DFT-r2SCAN run on CaLa4Ag5 (P4/mmm, No. 123) finished: principal EFG component Vzz at the Ca site = 0.19 ×10²¹ V/m², quadrupole asymmetry parameter for calcium = 0.00, Ca quadrupolar coupling constant CQ (absolute value) = 0.192 MHz, highest nuclear quadrupole resonance frequency of calcium = 0.041 MHz
r²SCAN+rVV10 run on Ba2SrCaSb2O (Immm, No. 71) finished: elastic modulus c44 = 21.6 GPa, elastic modulus c55 = 20.2 GPa, elastic modulus c66 = 47.8 GPa
DFT-r2SCAN run on Ba3La3Ti4NbO18 (R3m) finished: volume = 12.9 A^3/atom
DFT-r2SCAN run on Fe2MnSi (P4/mmm, No. 123) finished: real part of the dielectric function at 633 nm = -3.6, ε2 at 633 nm = 27
DFT-r2SCAN run on Ba2F5 (Ibam, No. 72) finished: volume = 16.9 A^3/atom
DFT-r2SCAN run on Mn2VAl (P4/mmm, No. 123) finished: unscreened plasma frequency = 4.43 eV, square root of the mean-square Fermi velocity = 5.31 ×10⁵ m/s, ρ0 × λ = 14.0 ×10⁻¹⁶ Ω m², plasma frequency along the direction where it is lowest = 4.25 eV, ωp,max = 4.52 eV, resistivity–mean free path product along the best axis = 13.3 ×10⁻¹⁶ Ω m²
r²SCAN+rVV10 run on AgSnCl6 (C2/m) finished: formation energy = -0.95 eV/atom
DFT-r2SCAN run on Sc6MgIn (P4/mmm, No. 123) finished: K0 = 58 GPa
r²SCAN+rVV10 run on KLi2AcI6 (R3, No. 146) finished: Li–I nearest-neighbor distance = 2.95 Å, Ac–I nearest-neighbor distance = 3.27 Å, K–I nearest-neighbor distance = 3.39 Å
DFT-r2SCAN run on La2VAgN (P4/mmm, No. 123) finished: La magnetic moment = 0.04 μ_B, V magnetic moment = 1.51 μ_B, Ag magnetic moment = -0.03 μ_B, N magnetic moment = -0.15 μ_B
DFT-r2SCAN run on Y2AlSnC (P4/mmm, No. 123) finished: volume = 20.3 A^3/atom
DFT-r2SCAN run on Ca2Pt5P2 (P4/mmm, No. 123) finished: DOS(EF) = 0.26 per eV per atom